Calculated properties

formula & case & method & result \\
\hline
gaseous InClBr & name: bromochloroindium & ωB97M-V//ωB97X-D3(BJ) & In 5s character of the orbital vacated on vertical ionization 41 %; Br 4p character of the orbital vacated on vertical ionization 22 %; Cl 3p character of the orbital vacated on vertical ionization 16 %; In 5p character of the orbital vacated on vertical ionization 16 %; contribution from outside the free atoms' occupied shells to the orbital emptied by vertical ionisation 6 %; r.m.s. radius of the orbital that loses an electron on vertical ionisation 2.1 Å \\
gaseous InMe(OH) & name: hydroxo(methyl)indium & ωB97M-V//ωB97X-D3(BJ) & In 5s character of the orbital vacated on vertical ionization 34 %; In 5p character of the orbital vacated on vertical ionization 26 %; C 2p character of the orbital vacated on vertical ionization 18 %; O 2p character of the orbital vacated on vertical ionization 11 %; contribution from outside the free atoms' occupied shells to the orbital emptied by vertical ionisation 7 %; r.m.s. radius of the orbital that loses an electron on vertical ionisation 2.0 Å \\